{"formula": "(11-20)-oriented CSi3 surface", "sg": "P3m1, trigonal", "case": "thickness t = 10.1 Å", "xc": "Tersoff (force field)", "γ_surf [J/m2]": 0.8}